rhombohedral Mg3WO6 [R-3, no. 148], temperature: 300, grain: 20, mass of: Mg, mass: 54.9 by Boltzmann equation in r2SCAN+U, with Mg's mass set to 54.9 → mean lattice thermal conductivity in grains of 20 nm at 300 K by the Boltzmann equation in r2SCAN+U, with one element's mass changed 1.83 W/(m K)